Computed values

| Crystal | Space group | System | Theory | Remark | Result |
|---|---|---|---|---|---|
| rhombohedral perovskite lanthanum aluminate | - | Pd_Al | HSE | - | distance between Pd and its nearest neighbor O in the -3 charge state 2.06 Å; off-center distance of the Pd dopant, charge state -3 1.00 Å |
| MgZnO2 | Pmc21 | Pd on Mg's site, an ordered alloy | r²SCAN | - | distance between Pd and its nearest neighbor O in the -1 charge state 2.08 Å; off-center distance of the Pd dopant, charge state -1 0.63 Å |
| ordered inverse spinel zinc orthostannate | No. 91 | Pd_Zn, site 4a, first coordination shell 6 × O, average site–O distance 2.13 Å | HSE | - | distance between Pd and its nearest neighbor O in the +2 charge state 1.99 Å; off-center distance of the Pd dopant, charge state +2 0.12 Å; distance between Pd and its nearest neighbor O in the +1 charge state 2.03 Å; off-center distance of the Pd dopant, charge state +1 0.11 Å; distance between Pd and its nearest neighbor O in the 0 charge state 2.06 Å; off-center distance of the Pd dopant, charge state 0 0.12 Å |
| ferroelectric lithium niobate | - | Pd_Li | HSE | this charge state isn't settled | distance between Pd and its nearest neighbor O in the +5 charge state 1.94 Å; off-center distance of the Pd dopant, charge state +5 0.31 Å; distance between Pd and its nearest neighbor O in the +4 charge state 1.94 Å; off-center distance of the Pd dopant, charge state +4 0.27 Å; distance between Pd and its nearest neighbor O in the +3 charge state 1.97 Å; off-center distance of the Pd dopant, charge state +3 0.25 Å |